Simulation summary

Compound  Symmetry  System  Method  Remark  Substitutional energy [eV]
Ni3GeS2Se2  C2  Cu substituting for Ni (site 2 of 2), 1 in 12  BEEF-vdW  doubtful: it includes the strain energy of another functional's geometry  0.0
monoclinic Ba2Bi2O2Se3  C2/m  Sn on the Bi site, 1 in 6  BEEF-vdW  doubtful: it includes the strain energy of another functional's geometry  0.4
orthorhombic InB4P5  Imm2  Cd on the In site, 1 in 5  PET-OMAD-S (machine-learned potential)  -  -0.2
orthorhombic SiSe2  Ibam  Ru on the Si site, 1 in 12  optPBE-vdW  doubtful: it includes the strain energy of another functional's geometry  2.0
LiBaP  P-6m2  Sr substituting for Ba, 1 in 8  r2SCAN+rVV10  -  0.1
yuanjiangite (AuSn)  -  Zn on the Au site, 1 in 16  PET-MAD-S 1.6 (machine-learned potential)  -  0.2
Sr2ZnS3  Pnma  Cd substituting for Zn, 1 in 8  PET-OMat-S (machine-learned potential)  -  0.5
trigonal Ca3YAl8  P3m1  Sn on the Al site (site 3 of 4), 1 in 24  DFT-r2SCAN  -  -0.1